Compound	Case	Theory	Remark	Binding energy of occupied level 17 (counted from the highest, with levels of like energy grouped) [eV]	Binding energy of occupied level 18 (counted from the highest, with levels of like energy grouped) [eV]	Binding energy of occupied level 19 (counted from the highest, with levels of like energy grouped) [eV]	Binding energy of occupied level 20 (counted from the highest, with levels of like energy grouped) [eV]
gaseous PhNHMe	name: N-methylaniline	G0W0@ωB97X-D3(BJ)//ωB97X-D3(BJ)	not checked against measurements	22.0	23.4	25.9	28.8